DFT results

At the r2SCAN meta-GGA level, SrY3Rh8 (R3m) shows a plasma frequency of 3.92 eV, a rms Fermi velocity of 4.40 ×10⁵ m/s, a resistivity times mean free path of 14.8 ×10⁻¹⁶ Ω m², a lowest plasma frequency of 3.62 eV, a highest plasma frequency of 4.06 eV and a resistivity times mean free path along best axis of 13.9 ×10⁻¹⁶ Ω m². According to r2SCAN meta-GGA, AgZnInF6 (P-31c) has a gap slope with pressure of -95.9 meV/GPa, a theoretical gap slope with log volume of 3.97 eV, a theoretical least direct gap slope with log volume of 3.97 eV and a hydrostatic bulk modulus of 41.4 GPa. At the r2SCAN meta-GGA level, Ta3Ru3Pt2 (Pmmm) shows a formation energy of -0.53 eV/atom. At the r2SCAN+rVV10 level, K6InP3 (P1) shows a band centre from the valence band top (filled shells, P 3p) of -0.68 eV. At the r2SCAN meta-GGA level, V3Cr2Co (P4/mmm) shows a volume of 12.3 Å³/atom. At the r2SCAN+rVV10 level, Tl2PdCl4 (P4/mmm) shows an electron density of states mass of 1.1 m_e, an effective density of conduction states at 300 K of 3e+19 per cm³, a distance to the next conduction band of 2.86 eV, a hole mass of 0.59 m_e, a hole density of states mass of 0.58 m_e and an effective density of valence states at 300 K of 1.1e+19 per cm³. At the r2SCAN meta-GGA level, Ti8Nb2Ir (C2/m) shows a mean Bader charge (Ti) of 0.67 e, a mean Bader charge (Nb) of -1.14 e and a mean Bader charge (Ir) of -3.06 e. At the r2SCAN meta-GGA level, Mg7Pd2Zn2 (C2/m) shows a quadrupole coupling size (Zn) of 10.5 MHz and a highest NQR line (Zn) of 2.79 MHz. At the r2SCAN meta-GGA level, Cu4AgAu5 (P4/mmm) shows a bulk modulus of 150 GPa. At the r2SCAN meta-GGA level, GaHf5S8 (C2/m) shows an interband ε2 (3 eV) of 5.1 and an interband ε2 (5 eV) of 5.9. At the HSE06 hybrid DFT level, Na4BaPd3F12 (Im-3) shows a theoretical band gap of 3.81 eV. According to r2SCAN+rVV10, C8H13NO7 (P-1) has a nearest neighbours (H–O) of 0.98 Å, a nearest neighbours (H–N) of 1.03 Å, a nearest neighbours (C–H) of 1.08 Å and a nearest neighbours (C–O) of 1.21 Å. According to r2SCAN+rVV10 shifted to the HSE06 gap, C12H30I4N2 (C2/m) has a theoretical onset above band gap of 0.00 eV, an onset of direct absorption at 10 per μm of 2.81 eV, a direct absorption at 589 nm of 0.00 per μm and an efficiency of an ideal solar cell 0.5 μm thick by direct absorption of 6.1 %. According to r2SCAN meta-GGA, MgRhGa2 (P21/c) has a resistivity times mean free path along worst axis of 48.5 ×10⁻¹⁶ Ω m². At the r2SCAN meta-GGA level, La6MgSn2S14 (P3) shows a distance to the next valence band of 0.05 eV. At the r2SCAN meta-GGA level, In14SnBi (P4/mmm) shows a bulk modulus of 41 GPa.